Simulation summary

tetragonal Ti4AgAl3 in I4/mmm, on the lattice of Sc4AgAl3 / r²SCAN / electronic density of states near the Fermi level (within about 0.2 eV) 1.022 states/eV per atom